* orthorhombic YBr3 (Cmcm): HSE06+D3 net magnetic moment 0.00 μB/atom
* cubic Na5Pt6Ge6 (Im-3m): r²SCAN net magnetic moment 0.00 μB/atom
* rhombohedral LiCuMg2N2 (R3m): r²SCAN net magnetic moment 0.00 μB/atom
* MgHg (Pm-3m): r2SCAN+rVV10 net magnetic moment 0.00 μB/atom